Simulation summary

[r²SCAN+rVV10] Au₂InTe₃ [Cc, No. 9], (11-1) surface plane: surface energy σ = 0.42 J m-2
[r²SCAN+rVV10] Pd₃Te₄ [C2/m, No. 12], (100) surface plane: electron work function = 4.95 eV
[r²SCAN] Pd₇InAs₂ [I4/mmm, No. 139]: K0 = 154 GPa
[r²SCAN, with independent particles] YMgCo2Ni2 [Imm2]: imaginary refractive index k of the film at 193 nm = 2.11, film n at 193 nm = 0.93
[r²SCAN] Ta3Nb7 [C2/m]: E_f = 0.00 eV/atom
[AMSET without the carriers' screening of phonons (r²SCAN's bands fitted to HSE06's, with spin-orbit coupling)] ordered InSe₀.₇₅S₀.₂₅ [P6₃mc, No. 186]: electron mobility at 900 K (AMSET) = 102 cm²/Vs, peak n-type thermoelectric power factor S²σ at 900 K from AMSET = 5.2 μW/(cm K²), n-type Seebeck coefficient S (10¹⁹ cm⁻³, 900 K, AMSET) = -202 μV/K, peak n-type ZT at 900 K with an assumed lattice thermal conductivity = 0.37, electron mobility μe at 900 K along the second-highest-mobility axis (AMSET) = 95 cm²/Vs, 1/τ_POP (electrons, pure crystal, 900 K) = 90.9 per ps
[r²SCAN with independent particles and r²SCANh's gap, at long wavelengths] antiperovskite Ca₃BiN [Pm-3m, No. 221], gap: own, wavelength: 589, thickness: 500: n(0) (IPA) = 2.949, static birefringence Δn (IPA) = 0.000
[r²SCAN] YAl₂Ge₂ [P-3m1, No. 164], (0001) surface plane: surface energy σ = 0.81 J m-2
[r²SCAN, intrinsic part, bands filled at 300 K] Sc4Sb3Se [Cmmm]: r²SCAN intrinsic SHC for a spin current polarized along its flow direction = 5 ħ/e S/cm, spin Hall conductivity (r2SCAN) = -20 ħ/e S/cm
[r²SCAN] Ti₃Zn₃N [Fd-3m, No. 227]: E_f = -0.81 eV/atom
[r²SCAN+rVV10] Ag₂TcCl₆ [R-3, No. 148], (10-14) surface plane: surface energy σ = 0.28 J m-2
[r²SCAN] Ca3Tm2Ge3O12 [Ia-3d]: atomic volume = 12.9 Å^3/atom
[r²SCAN, intrinsic part, bands filled at 300 K] Nb3AsTe3 [P63/m]: r²SCAN intrinsic SHC for a spin current polarized along its flow direction = 59 ħ/e S/cm, spin Hall conductivity (r2SCAN) = -132 ħ/e S/cm
[r²SCAN] chalcopyrite CdSiAs₂ [I-42d, No. 122]: lattice thermal conductivity κa at 300 K from r2SCAN BTE calculations = 7.91 W m⁻¹ K⁻¹, r2SCAN lattice thermal conductivity κL in the b direction at 300 K from the phonon Boltzmann equation = 7.91 W m⁻¹ K⁻¹, phonon thermal conductivity along the c axis at 300 K from r2SCAN Boltzmann transport calculations = 7.14 W m⁻¹ K⁻¹, mean free path above which phonons carry half of the heat at 300 K (Boltzmann transport, r²SCAN) = 238.0 nm, directionally averaged lattice thermal conductivity κl at 300 K for a monoisotopic composition (Peierls–Boltzmann equation, r2SCAN) = 7.77 W m⁻¹ K⁻¹, r2SCAN BTE 4ph share of heat-carrying phonon scattering at T = 300 K = 14.1 %
[r²SCAN+rVV10] La3CuSiSe7 [P63]: ρ = 5.81 g cm⁻³, energy above the convex hull of competing phases = -58 meV atom⁻¹, cohesive energy per atom = 5.08 eV/atom; vs experimental value: density = 5.836 g/cm³ (hexagonal, calculated from X-ray cell)
[r²SCANh] Ga₂GeSe [I-42d, No. 122]: calculated minimum direct band gap = 1.34 eV, calculated band gap including spin-orbit coupling = 1.25 eV, ρ = 5.12 g cm⁻³, energy above the convex hull of competing phases = -9 meV atom⁻¹